Simulation summary

We ran r2SCAN on the (120) face of ZnBeTe2 [Pna21] and found that its surface energy σ is 0.33 J m⁻². We ran r2SCAN on the (201) surface of Li7TlGa8Te16 [P-4] and found that its surface energy σ is 0.35 J m⁻². When the (110) face of Cd11Zn4AlPTe15 [Cm] is calculated with r2SCAN, the surface energy σ is 0.28 J m⁻². When the (210) face of BeMo2O4 [Pnma] is calculated with r²SCAN+U, the surface energy σ is 1.96 J m⁻². When the (331) face of calcium pyrotantalate [Fd-3m] is calculated with r²SCAN+rVV10 (remark: may be polar), the surface energy σ is 1.77 J m⁻². When the (110) face of ZrNbN2 [P4/nmm] is calculated with r2SCAN, the surface energy σ is 1.37 J m⁻². When the (221) face of Li2Ir2Zn3Ga [Pn-3m] is calculated with r2SCAN, the surface energy σ is 1.31 J m⁻². We ran r2SCAN on the (100) surface of Ag7NiAl8Te15I [P1] (no spin) and found that its surface energy σ is 0.28 J m⁻². We ran r²SCAN+D4 on the (100) face of rocksalt lanthanum monoantimonide [Fm-3m] and found that its surface energy σ is 0.63 J m⁻². We ran r2SCAN on the (010) surface of Y2RhCuAs2 [Pmmn] and found that its surface energy σ is 1.40 J m⁻². We ran r2SCAN on the (010) face of ErScNi [Pmc21] (alternative termination, non-spin-polarized) and found that its surface energy σ is 1.23 J m⁻². We ran r2SCAN on the (011) face of YAM (yttrium aluminum monoclinic) and found that its surface energy σ is 1.42 J m⁻². When the (110) face of Ac2MgHfSe6 [P21/c] is calculated with r²SCAN+rVV10, the surface energy σ is 0.76 J m⁻². We ran r2SCAN on the (01-12) face of Ti2Mo4CoAl [R-3m] and found that its surface energy σ is 2.77 J m⁻². When the (151) face of Ra6AgS5 [Cmcm] is calculated with r²SCAN+rVV10, the surface energy σ is 0.52 J m⁻². When the (111) face of RhNbO4 [Pbcn] is calculated with r2SCAN, the surface energy σ is 1.35 J m⁻².